## NaSn₃ (Pm-3m, No. 221)
PBEsol results
N(E) within ~0.2 eV of EF: 0.430 states/eV per atom
modulus of rigidity (Hill average): 12.89 GPa
Young's modulus E in the Hill approximation: 35.25 GPa
elastic tensor component C11: 57.30 GPa
elastic tensor component C12: 37.72 GPa
elastic tensor component C44: 15.50 GPa

## Ru₃Co₃Al₂ (P-6m2, No. 187)
vdW-DF2 results
N(E) within ~0.2 eV of EF: 1.371 states/eV per atom
spin polarisation of the electronic states near the Fermi level: -28.86 %
max. atomic spin moment ms: 1.330 μB

## FeCr₂S₂Se₂ (C2/m, No. 12)
revPBE results
N(E) within ~0.2 eV of EF: 0.543 states/eV per atom
spin polarisation of the electronic states near the Fermi level: 83.84 %
max. atomic spin moment ms: 3.090 μB

## Fe₆CoPd (Amm2, No. 38), lattice parameters set to Fe₆CoNi values
SCAN results
N(E) within ~0.2 eV of EF: 0.409 states/eV per atom
spin polarisation of the electronic states near the Fermi level: -36.53 %
max. atomic spin moment ms: 2.865 μB

## palladium silicide (P6₃/mmc, No. 194), at 6 gigapascals
AM05 results
N(E) within ~0.2 eV of EF: 0.432 states/eV per atom

## WAlN₂ (P3m1, No. 156)
PBEsol results
N(E) within ~0.2 eV of EF: 0.679 states/eV per atom
Fermi-surface average of vF: 2.413 10⁵ m/s

## V₂Ir₃Cu₃ (P-4m2, No. 115), at 15 gigapascals
WC results
N(E) within ~0.2 eV of EF: 0.940 states/eV per atom

## α-tantalum metal
optB88-vdW results
N(E) within ~0.2 eV of EF: 1.360 states/eV per atom
Fermi-surface average of vF: 5.993 10⁵ m/s